DFT results

YScP2 in R-3m by r²SCAN → product of resistivity and electron mean free path along the least favourable axis 65.8 ×10⁻¹⁶ Ω m²